Ti_4 cluster on 1L-MoTe2, energetically best arrangement flat on the substrate | r2SCAN+rVV10 (remark: the program warned about an electronic state) | shortest intracluster Ti–Ti distance 2.69 angstrom | minimum distance to surface Te atoms 2.63 angstrom | net Bader charge of the cluster 2.52 e | cluster-projected net spin moment, Hirshfeld scheme 4.8 μ_B | E_adh, frozen free-cluster reference (positive = bound) 5.51 eV